DFT results

Compound & System & Theory & Remark & Shift of the vacuum level by the adsorbate (relative to the adsorbate-free surface) [eV] \\
\hline
silicon (100) surface in the 2×1 reconstruction with one hydrogen atom bonded to each dimer atom & adsorbed product of the step Si-H* + BCl3 → Si-BCl2* + HCl, θ = 0.85 nm⁻² & r2SCAN on r2SCAN+rVV10 geometries & the product may have lower forms & 0.13 \\
OH-terminated α-cristobalite SiO$_{2}$(101) bearing 4.9 single Si–OH groups per square nanometer & adsorbed product of the step O-H* + SiMe2(NMe2)2 → O-SiMe(NMe2)2* + CH4, θ = 0.61 nm⁻² & r2SCAN on r2SCAN+rVV10 geometries & the product may have lower forms & -0.61 \\